| Crystal | Space group | Case | Theory | Remark | Result |
|---|---|---|---|---|---|
| Ag<sub>3</sub>Cu | P-6m2, hexagonal | - | MS-B86bl | - | N(E) within ~0.2 eV of E<sub>F</sub> 0.293 states/eV per atom; avg. Fermi velocity v<sub>F</sub> 12.30 10⁵ m/s |
| Hf<sub>2</sub>TiS<sub>2</sub>Se<sub>4</sub> | P-3m1, trigonal | Nb<sub>Hf</sub>, substitution level 1/8 | r²SCAN | doubtful: it includes the strain energy of another functional's geometry | ΔE<sub>sub</sub> 1.9 eV |
| SnGeSi14 | I-4m2 | neutral Si vacancy (next to 4 Si), 32-atom cell, from the pure elements | PBEsol | - | formation energy 3.2 eV |
| YPdAl | Pnma | (001) surface, 11.5 Å film | HSE03 | - | calculated bandgap energy 0.0 eV |
| KIrF6 | - | (11-20) film, about 8 Å thick (on the ordered crystal's own axes) | optPBE-vdW | - | electron work function 7.3 eV |
| InB4P5 | Cm | neutral P interstitial, 30-atom cell | HISS | - | N(E) within ~0.4 eV of E<sub>F</sub> 0.045 states/eV per atom |
| K<sub>2</sub>MoO<sub>2</sub>S<sub>2</sub> | C2/c, monoclinic | (001) face, 8.2-Å-thick slab | r²SCAN | - | electron affinity (EA) 3.4 eV |
| HfZrBiSb | P-3m1 | (11-20) surface, 4.1 Å film | PBEsol | doubtful | electron work function 4.5 eV |